DFT results

At the r2SCAN+rVV10 level, Mn2Au2Te in P4/nmm shows a volume per atom of 21.6 Å3/atom.
According to DFT-HSE06, Mg10MnBi6Te2 in P3m1 has a calculated smallest direct band-gap energy E$_g$,dir of 0.78 eV.
According to r2SCAN+rVV10, NiSnTe$_3$ in No. 8 has a volume per atom of 26.9 Å3/atom.
According to DFT-r2SCAN, Li$_4$As$_2$O$_7$ (lithium diarsenate) in No. 2 has a magnetization M of 0.00 μB per atom.
At the r2SCAN+U level, Sc$_3$WO$_6$ in No. 146 shows an E$_f$ of -3.32 eV atom⁻¹.
According to DFT-r2SCAN, RuOs$_3$O$_8$ in No. 71 has a compression modulus of 278 GPa.
According to DFT-r2SCAN, Mg$_2$Al$_2$O$_5$ in No. 63 has a magnetization M of 0.00 μB per atom.
According to r2SCAN+rVV10, NbSe in P21/m has a mass density of 7.08 g/cc, an E$_{hull}$ (compound itself excluded from the hull) of 65 meV atom⁻¹, a cohesive energy (E$_{coh}$) of 5.58 eV atom⁻¹ and a total DOS at the Fermi energy of 0.41 per eV per atom.